First-principles data

With HSE06, we obtain for Ba1 Rb1 Se3 Y1 (C2/m) a computed Eg^dir of 3.07 eV.
With isotropic Eliashberg theory in r²SCAN, we obtain for C1 Hf1 N1 Ta1 (P4/mmm) a superconducting critical temperature Tc from the isotropic Eliashberg equations of 11.9 K.